According to HISS, C replacing O near the interface of an amorphous SiO<sub>2</sub> layer on amorphous InGaZnO<sub>4</sub> (2.5 Å into the amorphous InGaZnO4 from interface 2) (remark: one site in one model; a metastable level in HSE06; includes a wider rearrangement of the stack; its depth differs with its charge; the same calculation in HSE06 missed its lab check) has a (-1/-2) charge transition level above the VBM of amorphous InGaZnO<sub>4</sub> of 2.28 eV.